crystal & space group & case & functional & result \\
\hline
CMoNTa & P3m1, trigonal & - & DFT-PBE & N(E) within ~0.2 eV of EF 0.263 states/eV per atom; mean Fermi speed 3.696 10⁵ m/s \\
tungsten diboride & R-3m, rhombohedral & - & DFT-PBEsol & N(E) within ~0.2 eV of EF 0.299 states/eV per atom; Drude plasma energy ħω_p averaged over directions 6.740 eV; basal-plane Drude plasma energy ħω_p 6.066 eV; ωp ∥ c 7.917 eV; ⟨ρλ⟩ (orientational average) 8.161 10⁻¹⁶ Ω m²; ρλ perpendicular to the c-axis 9.442 10⁻¹⁶ Ω m² \\
CaPd2Si2 & I4/mmm, tetragonal & - & DFT-PBE & N(E) within ~0.2 eV of EF 0.521 states/eV per atom \\
C2Hf2NNb & I4mm, tetragonal & on the lattice of Hf2ZrC2N & DFT-PBEsol & N(E) within ~0.2 eV of EF 0.306 states/eV per atom \\